DFT results

Within LDA, BaVS$_{3}$ (Pm$\bar{3}$m) (at 2 GPa) (remark: doubtful) is found to have a max. atomic spin moment m$_{s}$ of 0.292 Bohr magnetons.
Within PBEsol, RhPt$_{5}$ (Cmmm) (remark: without LO-TO splitting) is found to have a highest phonon wavenumber at q = 0 (without LO–TO splitting) of 206 cm-1.